Simulation summary

* (100)-oriented La3Ni surface (space group Pnma), terminated by 2 La over Ni: r²SCAN work function 2.8 eV
* NiPS (space group P213), (210) surface, ending in S (out of PS) over Ni, P (out of PS) and PS: r²SCAN work function 5.2 eV
* (001)-oriented Co2Ir surface (space group Cm), terminated by Ir over Co and Co: r²SCAN work function 5.0 eV
* BaNi2Ga (space group R-3m), (10-14) surface, ending in Ni over BaGa: r²SCAN work function 2.9 eV
* (101)-oriented Ti5CuSb2 surface (space group I4/mcm), terminated by Ti over Sb: r²SCAN work function 3.8 eV
* (110)-oriented CsCl-type HoHg surface, terminated by HoHg over HoHg: r²SCAN work function 3.7 eV
* Co2CrAl (space group Fm-3m), (111) surface, ending in half a plane of Co over Al: r²SCAN work function 3.9 eV
* (001)-oriented FePd3Pt4 surface (space group I4/mmm), terminated by 2 Pd over 2 Pt: r²SCAN work function 5.0 eV
* (210)-oriented CaPt2O4 surface (space group P42/mmc), terminated by 2 O (out of PtO4) over Pt (out of CaPt2), PtO2 (out of PtO4) and PtO4: r²SCAN work function 6.7 eV
* Sb2F13 (space group P-1), (012) surface, ending in F over F, Sb, F, F and F: r²SCAN+rVV10 (remark: The work function lies outside the usual range, so it may be wrong) work function 11.0 eV
* (001)-oriented LuNiSn4 surface (space group Cmmm), terminated by Ni2Sn5 over Lu2Sn3: r²SCAN work function 4.5 eV
* (001)-oriented ordered Fe3Ge0.5Si0.5 surface (space group P4/mmm), terminated by 2 Fe over FeSi: r²SCAN work function 3.9 eV
* (001)-oriented ordered BaIn0.5Ga1.5Al2 surface (space group P-4m2), terminated by Ga over 2 Al: r²SCAN work function 4.3 eV
* B2 RuAl (space group Pm-3m), (110) surface, ending in RuAl over RuAl: r²SCAN work function 4.8 eV
* (101)-oriented T2-phase Ta5GeB2 surface, terminated by half a layer of Ta over Ta and B: r²SCAN work function 3.7 eV
* (101)-oriented tetragonal TiIr surface, terminated by TiIr over TiIr: r²SCAN work function 4.3 eV
* (100)-oriented Sr3YMg4 surface (space group P4/mmm), terminated by half a layer of Mg over Sr3Y: r²SCAN work function 3.1 eV
* Y5MgCu4 (space group P4/mmm), (100) surface, ending in MgCu3 (out of MgCu4) over 5 Y: r²SCAN work function 4.0 eV
* (110)-oriented TiV3O9 surface (space group C2/c), terminated by O over O and O: r²SCAN work function 6.7 eV
* Ba8PtAu2 (space group C2/m), (001) surface, ending in Au over 4 Ba: r²SCAN work function 2.5 eV
* (110)-oriented La2Rh3Sn5 surface (space group Ibam), terminated by half a layer of Rh over Sn: r²SCAN work function 4.0 eV
* (110)-oriented La2Pd3Al5 surface (space group Ibam), terminated by PdAl over 2 Al: r²SCAN work function 4.1 eV
* Nb3B4 (space group Immm), (011) surface, ending in half a plane of Nb over B: r²SCAN work function 4.3 eV [lab value: Nb3B4 (Immm): work function 3.89 eV (298 K)]
* (111)-oriented CsCl-type YbCd surface, terminated by Cd over Yb: r²SCAN work function 3.4 eV